Within GGA-PBEsol, the band of the Si-H stretch of SiH bonded to three Si (one mode per cell) at the reacting site after the step SiH2Cl2(g) → SiHCl2* + H* (at the two atoms of one dimer (bare Si and bare Si)) on clean Si(001)-2×1 (2.4 nm² cell) (remark: not checked against measurements; the product may have lower forms) is found to have an infrared intensity (per cell, field normal to the surface) of 6.7 km/mol.
The band of the Si-O stretch of OH bonded to Si (mixed with the motion of the slab's own bonds; one mode per cell) at the reacting site after the step O-H* + SiMe3Cl → O-SiMe2Cl* + CH4 on amorphous SiO2 with 4.1 OH per nm² (1.5 nm² cell) was studied in rev-vdW-DF2 (remark: not checked against measurements; one small patch, and a learned potential made the glass; the product may have lower forms; less sure, as it couples to atoms that were held), where its infrared intensity (per cell, field normal to the surface) equals 41 km/mol.